DFT results

[HSE06] AmRa2S6 (space group P42/nmc, #137): computed E_g (direct) = 0.90 eV
[r2SCAN] Rh5Ga2Si (space group Pbam): mean atoms-in-molecules (AIM) basin volume for Rh = 15.5 Å^3, mean atoms-in-molecules (AIM) basin volume for Ga = 10.5 Å^3, mean atoms-in-molecules (AIM) basin volume for Si = 9.2 Å^3
[r2SCAN+rVV10] C10H8CaO11Zn (space group P2/c, #13): hole effective mass at 20° from [101] = 3.7 m_0, hole mass along the b-axis = 18 m_0, hole effective mass at 17° from [10−1] = 19 m_0
[HSE06] SnCe3Tl3S8 (space group R-3m, #166): computed E_g (direct) = 0.60 eV
[r2SCAN] Ac2SeF4 (space group R-3m): closest Ac–F contact distance = 2.51 Å, closest Ac–Se contact distance = 3.30 Å
[r2SCAN] InAu14Pd (space group Amm2, #38): Pd 4d electron count per atom (filled states) = 9.4, centre of gravity of the occupied Pd 4d states with respect to the Fermi energy = -2.48 eV, Au 5d electron count per atom (filled states) = 9.8, centre of gravity of the occupied Au 5d states with respect to the Fermi energy = -4.39 eV, In 5s electron count per atom (filled states) = 1.3, centre of gravity of the occupied In 5s states with respect to the Fermi energy = -6.24 eV
[HSE06] TbCe3Rb4S8 (space group R-3m, #166) (remark: 4f levels left out): computed E_gap = 2.9 eV
[r2SCAN+rVV10] Pu3ThK4Se8 (space group R-3m, #166): volume = 30 A^3/atom